Compound, Space group, Case, Functional, Remark, Result
rupture of the Si–O bond of Si(OSiH3)F2-OSiH3 (a molecular model of SiO2) by F⁻-assisted water attack in aqueous medium, -, "3 additional explicit water molecules, 1 M etchant, associative mechanism", ωB97M-V/C-PCM//B3LYP-D4, this method missed its lab check, ΔG of the product complex vs. separated reactants (25 °C) 24.2 kJ mol⁻¹
nickel silicide (NiSi2), Fm-3m, "free-standing 1.24 nm thick (111) film, 12-atomic-layer slab, both surfaces Si-terminated, unrelaxed spacing of 0.78 Å to the subsurface Ni layer, ordered H adlayer (8 atoms/nm²) on the top surface, T = 300 K, transport along [10-1]", PBEsol on rescaled r2SCAN geometries, not checked against measurements, "ballistic conductance per unit width 8.00 G₀/nm; Sharvin conductance per unit cross section GSh/A 0.498 ×10¹⁵ S/m²; area-normalized ballistic conductance relative to bulk 0.853; CRTA conductivity divided by the bulk value at identical τ 0.795; G_bal/G_bal,clean along the same crystal direction 0.955"